First-principles data

Q: What does r2SCAN + Landauer transport give for C at the asymmetric 33.6° grain boundary (-2 -13 5)/(-3 -3 2) (Σ33) in bcc Mo (lowest-energy configuration found, 1.43 solute atoms/nm²) (remark: this method missed its lab check on pure metals' clean boundaries)?
A: The solute contribution to the specific grain boundary resistance is 0.047 fΩ m², the RA is 0.885 fΩ m², the R̄ (incident from (-2 -13 5) grain) is 52.1 %, the R̄ (incident from (-3 -3 2) grain) is 51.5 % and the Landauer–Büttiker conductance per unit area is 0.5852 ×10¹⁵ S/m².